Calculations on a Li_Ga-Fe_Ga pair in alpha-GaN (charge 0, spin 5/2, about C1 symmetry, nucleus: Ga with 4 N at 1.94 to 1.95 Å, 3.21 Å from the atom with the most spin) with DD-PBE0 on HSE06 geometries (remark: the ground state is unsure; may be spin-contaminated) yield a nuclear quadrupole coupling constant (NQCC) of gallium-69 of 9.21 MHz and a spin density integrated over the atom's Voronoi cell of 0.018 electrons.